Simulation summary

Fe on Zr's site in HfZrO4 (P-1) (an ordered alloy) was studied in r²SCAN with HSE06 band edges (remark: less sure for a partly filled d or f shell; the host's gap may be too narrow; this method missed its lab check), where its trap level E$_{t}$ − E$_{v}$ (-/2-) equals 3.71 eV and its trap depth E$_{c}$ − E$_{t}$ (-/2-) equals 1.67 eV. Within r²SCAN+rVV10 on r²SCAN geometries, an extra Ag atom in hydrogenated amorphous silicon carbonitride (SiCN:H) with 21% H (mean over cells' lowest sites) (remark: not checked against measurements; the glass is a bond-switching model; the guest binds to a flaw of the glass in some cells; charge or spin leaves the guest in some cells) is found to have a trap level E$_{t}$ − E$_{v}$ (0/-) of 1.45 eV.